Q: What does DFT-r2SCAN give for CdCsClF2 [P4/mmm]?
A: The crystallographic density D_x is 4.86 g/cc, the energy relative to competing phases is 89 meV per atom and the cohesive energy (E_coh) is 3.29 eV/atom.

Q: What does DFT-r2SCAN give for Th2RhSi3 [Fmmm]?
A: The crystallographic density D_x is 8.73 g/cc, the cohesive energy (E_coh) is 6.22 eV/atom and the density of states at the Fermi energy is 0.309 per eV per atom.

Q: What does DFT-PBE give for ZnSrO2 [I-42d]?
A: The crystallographic density D_x is 5.16 g/cc, the energy relative to competing phases is 78 meV per atom and the cohesive energy (E_coh) is 4.24 eV/atom.

Q: What does DFT-r2SCAN give for ZrLu2SbO4 [P4/mmm]?
A: The crystallographic density D_x is 8.24 g/cc, the cohesive energy (E_coh) is 6.70 eV/atom and the density of states at the Fermi energy is 0.071 per eV per atom.

Q: What does DFT-PBE give for Ag2GeS3 [Cmc21]?
A: The crystallographic density D_x is 4.63 g/cc, the energy relative to competing phases is -13 meV per atom and the cohesive energy (E_coh) is 3.22 eV/atom.
As measured, it has a density of 4.828 g/cm³ (orthorhombic, calculated from lattice parameters, X-ray).

Q: What does DFT-r2SCAN give for TcO2 [P4_2/mnm]?
A: The crystallographic density D_x is 6.50 g/cc, the cohesive energy (E_coh) is 5.65 eV/atom and the density of states at the Fermi energy is 0.082 per eV per atom.
In experiments on TcO2 (P21/c), the density is 6.9 g/cm³.

Task: estimate the r2SCAN+U result for ScCrVO7 [R3].
Answer: crystallographic density D_x 2.39 g/cc and energy relative to competing phases 2 meV per atom

Q: What does DFT-r2SCAN give for Nb3Ru3Sb2As [P3m1]?
A: The crystallographic density D_x is 8.83 g/cc, the energy relative to competing phases is 15 meV per atom and the cohesive energy (E_coh) is 5.67 eV/atom.